DFT results

Task: estimate the optB88-vdW//rev-vdW-DF2 result for the reaction cyclo[C(CH3)(NCH3)N(CH3)SiH]* → SiHN(C(CH3)(NCH3))(CH3)* on Ni/Si-terminated NiSi(010) (axes b < a < c) (remark: the same calculation in rev-vdW-DF2 missed its lab check).
Answer: activation barrier relative to the adsorbed reactant 0.15 eV

Task: estimate the r2SCAN+rVV10 result for one Ne atom on free-standing graphene with a four-atom hole (one C and its three neighbours) (remark: r2SCAN+rVV10 missed its lab check on the few such cases measured).
Answer: relative energy of the membrane-crossing TS (free gas + sheet = 0) 1.39 eV, E$_{ads}$ (physisorption, negative = bound) -0.069 eV and ΔE‡ for passage through the sheet from the physisorption well 1.46 eV

Q: What does PBEsol on HSE06 geometries give for Al replacing Zr neighboring Ta replacing Hf in ordered Hf$_{0.5}$Zr$_{0.5}$O$_2$ [Pc] (polar orthorhombic phase, Hf and Zr in alternate (001) planes, charge +1, spin 1/2, about C1 symmetry, nucleus: Ta with 7 O at 1.93 to 2.22 Å, part of the defect, 3.25 Å from the atom with the most spin) (remark: transition-metal guests' couplings missed their lab check; a lower, rearranged state exists; the isotropic part lacks core polarization)?
A: The tantalum-181 axial hyperfine constant (A∥ − a)/2 is 0.66 MHz.

Task: estimate the r2SCAN+rVV10 result for the band of the Si-N stretch of NH2 bonded to Si (2 modes per cell) at the reacting site before the step N-H* + SiH3(NiPr2) → N-SiH3* + HNiPr2 on β-Si$_3$N$_4$(0001) functionalized with NH$_2$ at 6.0/nm² and NH at 6.0/nm² (1.5 nm² cell).
Answer: mean bond distance of the stretching bonds 1.728 Å and bond-projected interatomic force constant in Cartesian coordinates 20.2 eV/Å²

Task: estimate the HSE06 on r2SCAN geometries result for a Zn atom (bonded to 4 O; to 5 O without the defect; 3.95 Å from the defect) at an O vacancy holding one H (charge +1; as H on metal; the missing O was bonded to 1 Ga and 3 Zn; nearest metals Zn at 1.8 Å, Zn at 2.0 Å, Zn at 2.3 Å, Ga at 2.9 Å and Zn at 3.4 Å) in amorphous mixed oxide of indium, gallium and zinc in the atomic proportions 2:1:3 (remark: such values missed their lab check; a learned potential made the glass).
Answer: C_Q(⁶⁷Zn) 27.2 MHz

Q: What does r²SCAN give for an In atom (with a share of the trapped electrons; neighbours O at 2.14, 2.17, 2.23 and 2.30 Å; nearest metal In at 2.92 Å; 1.81 Å from the defect) at an O vacancy holding one H (charge -1; as H on metal; the missing O was bonded to 4 In; nearest metals In at 1.8 Å, In at 1.9 Å, In at 2.1 Å, In at 2.8 Å and Ga at 3.7 Å) in amorphous mixed oxide of indium, gallium and zinc in the atomic proportions 5:1:3 (remark: not checked against measurements; a learned potential made the glass; it may ionize in a larger cell; metals trap two of the electrons, and in HSE06 such forms are almost never as stable as charge +1; without the cell's charged background, about 0.2 eV higher per unit of positive charge; with the core hole its sign may differ)?
A: The initial-state In 1s core-level shift (CLS) from the mean In binding energy in the defect-free film is 0.10 eV and the In 1s BE shift (initial state only, same atom, defective minus pristine) is 0.33 eV.

Task: estimate the optB86b-vdW on r2SCAN geometries result for Fe on Ta's site in TaN [P-62m] (the lowest of the inequivalent sites, rich limits set by the pure elements or spontaneous vacancies, ignoring other compounds) (remark: not checked against measurements; may not be converged with the cell's size).
Answer: dissolution energy of Fe from bulk Fe (Ta-rich) 2.49 eV and dissolution energy of Fe from bulk Fe (N-rich) -0.19 eV

Q: What does r2SCAN on HSE06 geometries give for In on Ga's site next to a vacancy of O in β-Ga2O3 [C2/m] (charge +1, spin 1/2, on the Ga site with 4 O at a mean 1.84 Å and the O site with 3 Ga at a mean 1.91 Å, about Cs symmetry, nucleus: Ga with 5 O at 1.90 to 2.03 Å, 3.31 Å from the atom with the most spin, mean of 2 alike) (remark: this charge is never the stable one)?
A: The C$_Q$(⁶⁹Ga) is 23.1 MHz and the site spin magnetisation (Voronoi-cell integration) is 0.063 electrons.

Task: estimate the GGA-PBEsol result for titanium aluminide [P4/mmm] (L10 structure, in biaxial tension in (110), equal strains in the plane, free along its normal) (remark: past the first instability in r2SCAN).
Answer: in-plane Cauchy stress (σ$_1$ + σ$_2$)/2 under 6% biaxial strain 11.6 GPa, in-plane Cauchy stress (σ$_1$ + σ$_2$)/2 under 8% biaxial strain 14.4 GPa, in-plane Cauchy stress (σ$_1$ + σ$_2$)/2 under 10% biaxial strain 16.8 GPa, in-plane Cauchy stress (σ$_1$ + σ$_2$)/2 under 12% biaxial strain 18.6 GPa, in-plane Cauchy stress (σ$_1$ + σ$_2$)/2 under 14% biaxial strain 20.0 GPa and in-plane Cauchy stress (σ$_1$ + σ$_2$)/2 under 16% biaxial strain 21.1 GPa

Task: estimate the HSE06 on HSE06+D3(BJ) geometries result for an O atom (bonded to 4 Hf at 2.12 to 2.26 Å; 2.4 Å from the defect's centre; 6.5 Å into the amorphous HfO2 from the interface) at an O vacancy (charge 0; 4.2 Å into the amorphous HfO2 from the interface) in a stack of a-HfO$_2$/1L-WSe$_2$ heterostructure (remark: one small model of the interface).
Answer: IAO atomic charge of oxygen in the electronic ground state -0.77 e

Q: What does r²SCAN give for an As vacancy–F complex in the interface region of Al$_2$O$_3$ on the As-terminated (001) surface of GaAs (0.7 Å into the GaAs from interface 1, the upper As-terminated (001) face of GaAs against Al2O3) (remark: one site in one model; shallow levels aren't counted; its depth differs with its charge)?
A: The stable charge state across the GaAs band gap is 0.00 e.

Task: estimate the r2SCAN+rVV10 result for a loss peak (mostly the umbrella of CH3 bonded to Si) in the infrared difference spectrum (after less before, reacting groups only, field normal to the surface, 20 cm-1 line width) of the step O-SiMe3* + BCl3 → O-BCl2* + SiMe3Cl (earlier: SiMe3(NMe2) binds at O-H and loses NMe2 as HNMe2) on α-cristobalite SiO$_2$(101) surface with 4.9 single silanol groups per nm² (1.6 nm² cell) (remark: not checked against measurements; the product may have lower forms).
Answer: infrared (IR) absorption intensity lost per simulation cell, as for one line of the same height 16 km/mol

Q: What does rev-vdW-DF2 give for the band of the C-H stretch of CH2 bonded to C and N (the higher in wavenumber of 2 such; 2 modes per cell) at the reacting site after the step Si-H* + Hf(NEtMe)4 → Si-Hf(NEtMe)3* + HNEtMe on H:Si$_{0.5}$Ge$_{0.5}$(100)-2×1 with both atoms of every dimer singly H-terminated (1.2 nm² cell) (remark: not checked against measurements; one random arrangement of the alloy; the product may have lower forms)?
A: The IR intensity per cell with the field normal to the surface is 3.2 km/mol.

Task: estimate the spin-polarized r2SCAN+rVV10 on geometries relaxed without spin result for a short-circuited TaN(111)/Hf$_{0.5}$Zr$_{0.5}$O$_2$(001)/TaN(111) capacitor with a polar Pca2_1 film and Ta-terminated electrodes (8 cation planes thick, ordered alloy, rock-salt TaN strained to fit the film, abrupt single-domain model, polarization counted from cubic fluorite, with 1 O removed for each outermost cation at its top interface, polarized toward the top interface) (remark: the same calculation in HSE06 missed its lab check; an electrode reconstructed).
Answer: n-type Schottky barrier with polarisation pointing away from the interface 0.91 eV, Φ$_n$ (P pointing toward the interface) 0.48 eV, Schottky barrier for holes Φ$_{Bp}$ (P away from the contact) 3.68 eV and hole barrier Φ$_h$ at the interface with positive bound polarization charge 4.11 eV

Q: What does DD-PBE0 give for an interstitial O2 molecule in amorphous In-Ga-Zn oxide (In:Ga:Zn = 1:4:1) (remark: a learned potential made the glass; not checked against measurements, and a related check on crystals missed)?
A: The standard deviation over sites beside voids of the effective correlation energy U is 0.47 eV.

Q: What does RPBE on rescaled r2SCAN geometries give for F at a vacancy trap site in osmium [P6$_3$/mmc] (F next to 3 Os, including the vacancy's formation, F taken from F2 gas) (remark: not checked against measurements)?
A: The energy of solution ΔE$_{sol}$ (ZPE not included) is 3.29 eV and the zero-point-corrected dissolution energy (zero-point term from r²SCAN) is 3.32 eV.